Computed values

[DFT-r2SCAN] anatase-type SnO2 (I41/amd): heat of formation = -1.81 eV per atom; vs experimental value: SnO2 (cassiterite, P42/mnm): formation enthalpy = -581 kJ/mol (298 K)
[DFT-HSE06] A15 V3Au (Pm-3n): heat of formation = -0.04 eV per atom
[r²SCAN+rVV10] PdLaAs (I41md): heat of formation = -1.36 eV per atom
[DFT-r2SCAN] CrTi2HfC2N2 (Cm), Cm order with 54% unlike pairs: heat of formation = -1.26 eV per atom
[PET-OMAD-S (machine-learned potential)] Zn3Au (Pmm2): heat of formation = -0.16 eV per atom; vs experimental value: Zn3Au (Pm-3n): formation enthalpy = -93.8 kJ/mol (298 K)
[DFT-PBEsol] Cu10Ni5Co (Cmmm): heat of formation = 0.06 eV per atom
[SevenNet-0 (machine-learned potential)] Sn2CdHg2S5 (R3m): heat of formation = -0.24 eV per atom
[DFT-r2SCAN] CrScNa2O4 (P2/m): heat of formation = -2.71 eV per atom
[DFT-HSE06] Hg3ZnSTe3 (Pmm2) (remark: doubtful: it includes the strain energy of another functional's geometry): heat of formation = -0.34 eV per atom
[DFT-r2SCAN] InScY2N4 (Fmmm): heat of formation = -1.52 eV per atom
[DFT (LDA)] Al2PtIrMg4 (P-6m2) (remark: doubtful: it includes the strain energy of another functional's geometry): heat of formation = -0.62 eV per atom
[DFT-r2SCAN] ordered Hg0.5Mg0.5Se (Cmc21): heat of formation = -0.78 eV per atom
[DFT-PBEsol] Hf2TiPd4As4 (Pm): heat of formation = -0.81 eV per atom
[DFT-HSE06] InZn2Gd2 (P4/mbm): heat of formation = -0.44 eV per atom
[WC] CsIF2 (P63/mmc): heat of formation = -1.95 eV per atom
[DFT-r2SCAN] Ni5GeAs (P4/mmm): heat of formation = -0.24 eV per atom
[DFT-HSE06] AlGa6N3As4 (Imm2) (remark: doubtful: it includes the strain energy of another functional's geometry): heat of formation = -0.25 eV per atom
[DFT-r2SCAN] Co4CuAl3 (P4mm): heat of formation = -0.21 eV per atom
[DFT-HSE06] Al2Sr2O5 (P4/mmm) (remark: doubtful: it includes the strain energy of another functional's geometry): heat of formation = -3.02 eV per atom
[DFT-HSE06] NiCo2Mo3Si3 (P3m1): heat of formation = 0.20 eV per atom
[PET-OMat-S (machine-learned potential)] Hg4CdSeTe4 (Imm2): heat of formation = -0.23 eV per atom
[DFT (LDA)] TiMnO3 (R3c) (remark: not the ground state; doubtful: it includes the strain energy of another functional's geometry): heat of formation = -2.51 eV per atom; vs experimental value: TiMnO3 (trigonal, R-3): formation enthalpy = -1358 kJ/mol (298 K)
[DFT-r2SCAN] Ca6La (R-3): heat of formation = 0.05 eV per atom
[DFT-r2SCAN] MnZn4Se4Te (I-4): heat of formation = -0.80 eV per atom